Simulation summary

Crystal & Symmetry & Case & Theory & Remark & ⁵⁹Co isotropic hyperfine parameter a [MHz] & Anisotropic ⁵⁹Co hyperfine parameter b (A∥ = a + 2b) [MHz] \\
\hline
hexagonal lanthanum oxide & P$\bar{3}$m1, No. 164 & substitutional Co impurity at the La site (Co$_{La}$), charge 0, spin 2, about Cs symmetry, nucleus: Co with 4 O at 1.83 to 1.95 Å, part of the defect and with the most spin & PBEsol on HSE06 geometries & transition-metal guests' couplings missed their lab check; the orbital term is left out, and may be large & -72.0 & 39.7 \\